Computed values

Q: What does SevenNet-0 (machine-learned potential) give for orthorhombic ordered In0.75Al0.25P0.5As0.5 [Fmm2]?
A: The K0 is 56 GPa.

Q: What does PBEsol+DMFT give for a (0001) film of Fe7Ni2 (about 7 Å thick ({111} on the underlying cubic axes))?
A: The highest long-lived on-site d-electron moment in the paramagnetic (PM) phase is 2.611 μ_B and the largest instantaneous d-electron local moment is 2.804 μ_B.

Task: estimate the r²SCAN result for tetragonal WRh3(100) [I4/mmm] (5.7 Å film).
Answer: work function φ 4.80 eV

Task: estimate the HSE12s result for a sheet of ZrSnSe4.
Answer: density of states within about 0.4 eV of the Fermi energy 0.085 states/eV per atom

Q: What does r²SCAN give for a (11-20) film of Y2PtTe (about 10 Å thick (on the ordered crystal's own axes), with Pd for the outermost Pt)?
A: The density of states within about 0.2 eV of the Fermi energy is 0.545 states/eV per atom.

Q: What does PET-MAD-S 1.6 (machine-learned potential) give for Pd8AgTe2 [C2/m]?
A: The atomic volume is 17.0 Å³ per atom.

Task: estimate the GGA-PBEsol result for orthorhombic ordered Hf0.5Zr0.5AsS [Imm2].
Answer: K0 114 GPa

Task: estimate the LDA result for rhombohedral Sb2SSe2 [R-3m].
Answer: G_VRH 29.53 GPa, Hill-averaged Young's modulus 73.55 GPa, elastic constant C11 106.3 GPa, elastic constant C12 28.95 GPa, elastic constant C13 31.00 GPa and elastic constant C33 56.68 GPa

Q: What does GGA-PBEsol give for the point defect Mg_Si in monoclinic Si2CN4 [Pc] (1 in 8) (remark: doubtful: it relaxed to a cell whose proportions differ from the given one's by over 8%)?
A: The calculated largest gap near EF is 4.144 eV and the calculated energy of the lowest unoccupied state relative to the highest occupied state is 0.000 eV.

Task: estimate the r²SCAN+rVV10 result for α-cristobalite SiO2 [P41212].
Answer: calculated energy band gap 6.09 eV
Experiment gives SiO2 (amorphous, fused silica) a band gap of 9.0 eV (298 K).

Task: estimate the GGA-PBEsol result for the point defect V_In (q = 0) in hexagonal Y3InO [P63/mmc] (30-atom cell, from the pure elements).
Answer: E_f 4.07 eV

Task: estimate the LDA result for triclinic Bi2CN17 [P1] (middle pair).
Answer: total spin magnetic moment of the cell 2 μ_B and maximum local spin moment 1.069 μ_B